With r2SCAN+rVV10, we obtain for the magnesium beryllium telluride MgBeTe<sub>2</sub> (space group P2/m) a calculated smallest direct gap of 1.69 eV.
Calculations on the cobalt phosphide Co<sub>2</sub>P (space group Fm-3m) with r2SCAN+rVV10 yield a calculated band gap of 0.00 eV.